{"compound": "LiBTiO4", "space_group": "I-4, No. 82", "method": "PET-OMat-S (machine-learned potential)", "remark": "without LO-TO splitting", "ω_max(Γ) [1/cm]": 883}
{"compound": "TiRh2", "space_group": "Cmmm, No. 65", "method": "PBEsol", "remark": "without LO-TO splitting", "ω_max(Γ) [1/cm]": 282}